First-principles data

Q: What does AM05 give for Z-phase TaCrN [#129] (under biaxial strain of +1.5% in the (001) plane)?
A: The cell volume per atom is 11.1 Å³ per atom.

Task: estimate the PET-MAD-S 1.6 (machine-learned potential) result for In2Ga2NSb3 [P3m1].
Answer: E$_{f}$ 0.17 eV per atom

Q: What does HISS give for RhZn$_{2}$Al$_{6}$ [#189]?
A: The theoretical E$_{gap}$ is 0.00 eV.

Task: estimate the DFT (PBEsol) result for Sc$_{2}$Si$_{3}$ [#43].
Answer: total EPC strength λ 0.356 and conduction-electron mean free path at room temperature 5.463 nm